DFT results

Ba1 Cd1 O2 (space group R-3m, no. 166) / HLE16 / me*: 0.39 m0
HInSe2 (space group R3m) / DFT (r2SCAN) / me*: 0.17 m0
SrInS2Cl (space group C2/m) / r²SCAN+SOC / me*: 0.35 m0
ordered InP0.5As0.5 (space group I-42d, no. 122) / AK13 / me*: 0.09 m0
Hg1 Mg1 S3 Zn1 (space group Imm2, no. 44) / DFT (PBEsol) / me*: 0.15 m0
Li2 Se2 Sr1 (space group P-3m1, no. 164) / DFT (PBEsol) / me*: 0.62 m0
Al1 O8 Sc1 Ta2 (space group Cmmm, no. 65) / DFT (r2SCAN) (remark: doubtful) / me*: 1.09 m0
ordered AgCd0.5Zn1.5AlS4 (space group P1, no. 1) / DFT (r2SCAN) / me*: 0.22 m0
Al1 C3 Ge3 N1 (space group Pm, no. 6) / DFT (PBEsol) / me*: 0.40 m0
Br5 Cs4 Tl1 (space group I4, no. 79) / DFT-LDA (remark: doubtful) / me*: 0.74 m0
ordered GeS0.2Te0.8 (space group C2/m, no. 12) / DFT (r2SCAN) (remark: doubtful: the gap is so narrow that the bands may be inverted) / me*: 0.03 m0
Al1 In2 P1 Sb2 (space group I-4m2, no. 119) / PBEsol+D3 / me*: 0.04 m0